DD-PBE0 on HSE06 geometries gives the Ga-vacancy pair (Ga$_\text{Zn}$–V$_\text{Zn}$) in wurtzite zinc oxide (charge +1, spin 1, about Cs symmetry, nucleus: O with 3 Zn at 1.89 to 1.91 Å, 3.49 Å from the atom with the most spin) an isotropic ¹⁷O hyperfine coupling a of -4.18 MHz, an axial ¹⁷O hyperfine coupling b (A∥ = a + 2b) of -3.61 MHz, a quadrupole coupling eQVzz/h of ¹⁷O of 2.74 MHz and a net spin on the atom (in its Voronoi cell) of 0.045 electrons. HSE predicts that C at an interstitial site (C$_\text{i}$) in alpha-quartz silica (charge +1, spin 1/2, about C1 symmetry, nucleus: O with 1 C at 1.17 Å, part of the defect and with the most spin) (remark: a lower, rearranged state exists) has an isotropic ¹⁷O hyperfine coupling a of -29.0 MHz, an axial ¹⁷O hyperfine coupling b (A∥ = a + 2b) of -78.3 MHz, a quadrupole coupling eQVzz/h of ¹⁷O of -3.98 MHz, a field-gradient asymmetry η of 0.46, a net spin on the atom (in its Voronoi cell) of 0.456 electrons and a net s spin on the atom (in its PAW sphere) of 0.006 electrons. DD-PBE0 on HSE06 geometries gives In on Hf's site next to a vacancy of O in monoclinic HfO2 (P21/c) (charge 0, spin 1/2, on the O site with 3 Hf at a mean 2.08 Å, about C1 symmetry, nucleus: O with 2 Hf at 2.01 to 2.09 Å and 1 In at 2.12 Å, 2.12 Å from the atom with the most spin) (remark: this charge is never the stable one) an isotropic ¹⁷O hyperfine coupling a of -41.6 MHz, an axial ¹⁷O hyperfine coupling b (A∥ = a + 2b) of -6.83 MHz, a quadrupole coupling eQVzz/h of ¹⁷O of -2.64 MHz and a net spin on the atom (in its Voronoi cell) of 0.052 electrons. PBEsol on HSE06 geometries predicts that a P atom occupying an O lattice site (P$_\text{O}$) in α-alumina (charge 0, spin 1/2, about C2 symmetry, nucleus: O with 4 Al at 1.87 to 1.98 Å, 2.76 Å from the atom with the most spin, mean of 2 alike) has an isotropic ¹⁷O hyperfine coupling a of -40.7 MHz, an axial ¹⁷O hyperfine coupling b (A∥ = a + 2b) of -9.46 MHz, a quadrupole coupling eQVzz/h of ¹⁷O of 1.93 MHz and a net spin on the atom (in its Voronoi cell) of 0.069 electrons.